| formula | space group | functional | formation energy [eV/atom] |
|---|---|---|---|
| Si6SnGe5 | P31m | PET-OMat-S (machine-learned potential) | 0.1 |